Calculated properties

cubic AlIrZrCa (F-43m) by WC -> K<sub>0</sub> 127 GPa